Calculated properties

Co1 Mo4 Ni1 W4 [P1] by r2SCAN meta-GGA => average volume per atom 15.0 Å³/atom
Co4PtNi3 [R3m] by EAM (force field) => average volume per atom 11.5 Å³/atom
Al8 Co5 Pt1 [P2/m] by PET-OMat-S (machine-learned potential) => average volume per atom 13.4 Å³/atom
C2 Ge3 Si4 Sn1 [Imm2] by DFT (PBEsol) => average volume per atom 17.1 Å³/atom
Ba5 Nb2 O15 Ta2 [P3m1] by r2SCAN meta-GGA => average volume per atom 14.4 Å³/atom
Au5 Cu4 Pd1 [Cmmm] by DFT (PBEsol) => average volume per atom 14.5 Å³/atom
C2 Se1 Sn1 Ti4 [P6̄m2] by DFT (PBEsol) => average volume per atom 13.8 Å³/atom
W2PtAl3 [R-3m] by HSE06 hybrid DFT => average volume per atom 14.6 Å³/atom
Ba1 Ca2 O3 [P3̄m1] by DFT (PBEsol) => average volume per atom 15.9 Å³/atom
C2 N2 S1 Sc8 Se3 [C2/m] by PET-OMAD-S (machine-learned potential) => average volume per atom 15.1 Å³/atom
Cl6 K3 Y1 [R3̄] by PET-MAD-S 1.6+D3(BJ) (machine-learned potential) => average volume per atom 31.9 Å³/atom
Au2 Sn1 [I4/mmm] by DFT-LDA => average volume per atom 19.0 Å³/atom
Ti2Mo3 [R-3m] by DFT (PBEsol) => average volume per atom 15.3 Å³/atom
Ba1 P1 Pd1 [P6₃/mmc] by r2SCAN+SOC => average volume per atom 24.4 Å³/atom
Ge1 Li1 Pt1 Y1 [F4̄3m] by DFT (PBEsol) => average volume per atom 16.8 Å³/atom
Ca3 Mg1 O4 [Cmmm] by DFT (PBEsol) => average volume per atom 12.6 Å³/atom